Co4N (Pm-3m), at 16 GPa | WC | magnetic moment 1.21 μB per atom
MnI2 (C2/m), on the lattice of MnAt2 | r2SCAN+D3(BJ) | magnetic moment 0.00 μB per atom
FeAlSn (I4mm), on the lattice of FeAlGe | DFT (PBEsol) | magnetic moment 0.27 μB per atom
Fe4Co5 (I4/mmm) | HSE12s | magnetic moment 2.50 μB per atom
Mn2CrTe6 (C2/m) | r2SCAN+rVV10 | magnetic moment 0.97 μB per atom
Fe5B2Ga (I4/mcm), on the lattice of Fe5B2Si | r2SCAN meta-GGA | magnetic moment 1.35 μB per atom
VSb3S8 (R-3m), on the lattice of VSb3Se8 | HSE06+D3(BJ) | magnetic moment 0.17 μB per atom
VZrS2Se2 (P-3m1), at 3 GPa | revTPSS | magnetic moment 0.17 μB per atom
Ba2LaRuO6 (R-3), +1.6% uniaxial strain along [1-100], other dimensions held | TASK | magnetic moment 0.30 μB per atom
Mn2MoN (P-6m2) | r2SCAN meta-GGA | magnetic moment 1.03 μB per atom
CrGa (Fd-3m) | r2SCAN meta-GGA | magnetic moment 0.00 μB per atom
Co5Si3 (Cmmm) | DFT (PBEsol) | magnetic moment 0.08 μB per atom
Mn3Al5 (P4/mmm) | DFT-LDA | magnetic moment 0.43 μB per atom
Hf3ZrCu4 (P4/mmm) | WC (remark: doubtful) | magnetic moment 0.13 μB per atom
Mg5FeS6 (C2/m) | HSE06 hybrid DFT | magnetic moment 0.33 μB per atom
CaFe2B2 (I4/mmm) | DFT-LDA | magnetic moment 0.00 μB per atom